Calculated properties

compound; space group; system; experimental value; functional; remark; result
KHfAsCl2; P-6m2; -; -; DFT (PBE); -; hole mass (harmonic mean over directions) 1.675 m_e
wurtzite aluminum monophosphide; -; -; AlP (zincblende, F-43m): band gap 2.42 eV (300 K, indirect); GW (G0W0 from PBE); -; calculated band gap 2.80 eV
CdHg4Se5; I-4m2, no. 119; -; -; PET-OMat-S (machine-learned potential); -; volume 30.6 Å³ per atom
AlC2GaW4; P-6m2, no. 187; -0.5% uniaxial strain along [0001]; -; DFT-LDA; -; density of states within about 0.2 eV of the Fermi level 0.537 states/eV per atom
NiO6Si2Zn; C2/c, no. 15; -; -; DFT (r2SCAN); -; largest spin moment on one atom 1.720 μB
Pb2SeTe; R-3m, no. 166; -; -; DFT (PBE); -; bulk modulus 43 GPa
LaMnSi; P4/nmm; spins alternating (100) planes; -; DFT-LDA; doubtful: it includes the strain energy of another functional's geometry; energy relative to the ferromagnetic start 111.5 meV per Mn atom
GaP; P63/mmc; -; -; WC; -; density of states within about 0.2 eV of the Fermi level 0.352 states/eV per atom
Hf2O8TiZr; P-4m2, no. 115; +2.4% biaxial strain in the (001) plane, other dimensions held; -; DFT-LDA; -; "mean distance to the nearest neighbour 2.032 Å; shortest distance from Zr to its first shell of neighbours 2.074 Å"
MnFe2Ni9; Cmmm; +0.8% biaxial strain in the (001) plane; -; DFT (PBEsol); -; net magnetic moment 1.21 μB per atom
B3GaP2Sb2; R3m, no. 160; -; -; DFT (PBE); doubtful; mean electron effective mass 0.35 electron masses
GeSSe; P3m1, no. 156; -; -; PBE+D3(BJ); -; formation energy -0.23 eV per atom
As4B2Ba3; P2_12_12_1, no. 19; -; -; DFT (PBEsol); -; "lattice constant a 4.767 Å; lattice constant b 13.49 Å; lattice constant c 16.89 Å; density 4.483 g/cm³; mean distance to the nearest neighbour 2.299 Å; shortest distance from As to its first shell of neighbours 1.862 Å"
Hg2Zn3O5; R3m; -; -; DFT-LDA; -; volume 13.2 Å³ per atom
HgInS; P4/mmm, no. 123; -; -; PET-MAD-S 1.6 (machine-learned potential); -; volume 27.7 Å³ per atom
zinc-blende cadmium monosulfide; F-43m, no. 216; -; band gap 2.4 eV (zincblende, 300 K, direct); GW (G0W0 from PBE); -; calculated smallest direct gap 1.875 eV
HfS4Zr; P-3m1, no. 164; -; -; PET-OMat-S (machine-learned potential); doubtful: it includes the strain energy of another functional's geometry; formation energy -1.55 eV per atom
Fe4Se3Te; Pmm2; -; -; AM05; doubtful: it includes the strain energy of another functional's geometry; formation energy -0.03 eV per atom
defect chalcopyrite HgGa2Te4; I-4; -; -; DFT (r2SCAN); -; volume 32.7 Å³ per atom
BrISn; P3m1, no. 156; -; -; DFT-LDA; -; "elastic constant C33 26.35 GPa; elastic constant C44 10.67 GPa"
Al2N4TaW; P3m1, no. 156; -; -; r²SCAN+rVV10; -; density of states within about 0.4 eV of the Fermi level 0.467 states/eV per atom
Ag2MnO4Si; Pmn2_1, no. 31; -; -; DFT (r2SCAN); -; largest spin moment on one atom 4.490 μB
InScAl2N4; P-42m; -; -; DFT (PBEsol); -; "shear modulus (Hill average) 68.77 GPa; Young's modulus (Hill average) 181.5 GPa; elastic constant C11 213.9 GPa; elastic constant C12 140.2 GPa; elastic constant C13 140.6 GPa"
F2Na5P; P4/mmm, no. 123; at 3 GPa; -; r²SCAN+D3(BJ); -; change in volume -12.37 %